Computed values

Sr$_4$BiSbN in Cmcm was studied in r2SCAN+rVV10, where its mean Bader charge (Sr) equals 1.38 e, its mean Bader charge (Bi) equals -1.82 e, its mean Bader charge (Sb) equals -1.90 e and its mean Bader charge (N) equals -1.80 e.
holmium oxychloride in P4/nmm was studied in r2SCAN shifted to the HSE06 gap, where its refractive index at 589 nm (across c) equals 2.02 and its refractive index at 589 nm (along c) equals 1.98.